Formula  Case  Functional  Remark  C_Q(²H) [MHz]  Asymmetry parameter η of the electric field gradient tensor
a-InGaZnO4 at a low density of 5.24 g/cm³  H atom (of a hydroxyl; nearest O at 0.984 and 1.81 Å; its O has Ga at 1.85 Å (which has 4 O), Zn at 2.04 Å (3 O)) at interstitial H (charge -1; as a hydroxyl; nearest metals Ga at 2.3 Å, Zn at 2.6 Å, Ga at 2.7 Å, Ga at 3.0 Å and In at 3.6 Å)  r2SCAN meta-GGA  such values missed their lab check, which had only other elements; a learned potential made the glass; metals trap two of the electrons, and in HSE06 such forms are almost never as stable as charge +1  0.234  0.12